r²SCAN+rVV10 run on C2H13B11KNO in C2/m finished: electrons per atom (filled shells, K 3p) = 6.0, band centre from the valence band top (filled shells, K 3p) = -11.85 eV, electrons per atom (filled shells, B 2p) = 2.3, band centre from the valence band top (filled shells, B 2p) = -2.92 eV, electrons per atom (filled shells, C 2p) = 2.4, band centre from the valence band top (filled shells, C 2p) = -5.78 eV